Simulation summary

We ran PBEsol on rescaled r2SCAN geometries on a free-standing (100) nanofilm (thickness 1.23 nm) of orthorhombic dinickel silicide (space group Pnma) (30 atomic layers, symmetric Ni termination, as-cut d12 = 0.63 Å to the subsurface Ni layer) (remark: not checked against measurements) and found that its E − E_bulk per atom at 0 K is 0.229 eV per atom and its excess energy normalized by the nominal surface area at 0 K is 2.12 J m⁻².